Calculations on the point defect Cl_O in SrLa2RuO6 in R-3, no. 148 (sublattice concentration 1/24) with GGA-PBEsol yield a total spin moment ms of the cell of 7 Bohr magnetons and a largest atomic spin magnetic moment of 1.189 Bohr magnetons.